Computed values

At the r2SCAN+rVV10 level, the reaction Si-N + H2S → Si-SH + H-N of one molecule with one Si-N bond in Si2N2O (amorphous) (at one 1.72 Å bond picked for a low transition state, with the attacked Si bonded to 1 O and 3 N, and the leaving N to 3 Si at angles of 87° and 122° to the bond, in the product) (remark: a learned potential made the glass; the attacked bond doesn't fully break) shows a Bader atomic charge Q of the attacked silicon centre of 3.04 e, a Bader charge q(N) of the leaving atom of -2.01 e, a partial charge (Bader) on the molecule's S of -0.59 e and a Bader charge on the transferred H atom of 0.44 e.
According to HSE06 on r2SCAN geometries, an H atom (neighbours Zn at 1.68 Å (which has 4 O), Ga at 1.73 Å (5 O); nearest O at 2.53 and 2.54 Å) at interstitial H (charge -1; as H on metal; nearest metals Zn at 1.7 Å, Ga at 1.7 Å, Zn at 2.8 Å, Ga at 3.1 Å and Ga at 3.1 Å) in non-crystalline Ga-Zn oxide of metal composition Ga:Zn = 5:1 (remark: such values missed their lab check, which had only other elements; a learned potential made the glass; usually not the lowest form at this charge; the sign means little, as η is near 1) has a nuclear quadrupole coupling constant C_Q of ²H of 0.047 MHz and an asymmetry ηQ of the quadrupole coupling tensor of 0.91.